Simulation summary

the gas-phase dissociative electron attachment e⁻ + WF4Cl → WF3Cl⁻ + F by r²SCAN-D4//ωB97X-D3(BJ) (remark: not checked against measurements) → thermochemical reaction threshold ΔE(0 K) 2.91 eV
gas-phase dissociative electron attachment e⁻ + HfCpH → HfCp + H⁻ by r²SCAN-D4//ωB97X-D3(BJ) (remark: not checked against measurements; a ground state's spin is unsure; a structure keeps a stray imaginary mode) → thermochemical reaction threshold ΔE(0 K) 2.42 eV
gas-phase dissociative electron attachment e⁻ + SnF4(PMe3) → SnF4⁻ + PMe3 by B2GP-PLYP-D3(BJ)//ωB97X-D3(BJ) (remark: not checked against measurements) → thermochemical reaction threshold ΔE(0 K) -0.96 eV
gas-phase dissociative electron attachment e⁻ + InMe(OiPr) → In(OiPr) + CH3⁻ by B2GP-PLYP-D3(BJ)//ωB97X-D3(BJ) (remark: not checked against measurements) → thermochemical reaction threshold ΔE(0 K) 0.59 eV
electron-impact fragmentation of SiFCl3 gas into the cation SiFCl2⁺ and the atomic anion Cl⁻ by B2GP-PLYP-D3(BJ)//ωB97X-D3(BJ) (remark: not checked against measurements) → thermochemical reaction threshold ΔE(0 K) 9.35 eV
the gas-phase ion-pair formation e⁻ + RhCl(PF3) → RhCl⁺ + PF3⁻ + e⁻ by r²SCAN-D4//ωB97X-D3(BJ) (remark: not checked against measurements; a ground state's spin is unsure) → thermochemical reaction threshold ΔE(0 K) 11.10 eV
gas-phase dissociative electron attachment e⁻ + SeH(NEtMe) → Se(NEtMe) + H⁻ by CCSD(T)//ωB97X-D3(BJ) (remark: not checked against measurements) → thermochemical reaction threshold ΔE(0 K) 2.04 eV
gas-phase dissociative electron attachment e⁻ + CF3CF=CHF → CHF=CF + CF3⁻, parent molecule: (Z)-1,2,3,3,3-pentafluoropropene by ωB97M-V//ωB97X-D3(BJ) (remark: not checked against measurements) → thermochemical reaction threshold ΔE(0 K) 2.94 eV